Computed values

compound & symmetry & system & theory & result \\
\hline
Be2Si2P3Sb & C2 & - & optB88-vdW & electron band mass 0.30 m₀ \\
rubidium thallium indium oxide (Rb2TlInO4) & P2/m & - & TM & electron band mass 0.28 m₀ \\
Ga2S2Te & Cc & +3% uniaxial deformation along [100], cell otherwise fixed & HSE06 & calculated Eg 2.65 eV \\
HfSn3S7Se & R3m & - & HSE12 & calculated lowest direct band-gap energy E_dir 1.849 eV \\
ScAlN2 & Pmmn & +3% uniaxial strain along [100] & r²SCAN & unit-cell parameter a 3.097 Å; unit-cell edge length b 4.337 Å; c lattice constant 6.018 Å; crystal density 4.107 g/cc; mean nearest-neighbour distance 2.101 Å; shortest N–X distance (X in the first shell) 2.061 Å \\
AgCd2AlS4 & I-42m & - & PET-OMat-S+D3(BJ) (machine-learned potential) & formation energy per atom -0.75 eV per atom \\
BiAsO4 & I41/a & - & r2SCAN+rVV10 & calculated lowest direct band-gap energy E_dir 3.618 eV \\
Zn2SbTe & Amm2 & - & MACE-MPA-0 (machine-learned potential) & min. optical phonon freq. at Γ (imag. as negative) 46.65 cm-1 \\
titanium niobium gallium carbide (TiNbGaC) & P-3m1 & - & PET-OMat-S (machine-learned potential) & bulk elastic modulus 155 GPa \\
ordered ZnSe0.5Te0.5 & P-4m2 & +1% axial strain in the [001] direction & r²SCAN & mean strain normal to the load axis -0.378 % \\
indium copper gallium oxide (In2CuGa3O6) & C2/m & - & HSE12s & calculated Eg 0.00 eV \\
strontium lead telluride (SrPb5Te6) & C2/m & at p = 1.5 GPa & HSE06 & calculated Eg 1.52 eV \\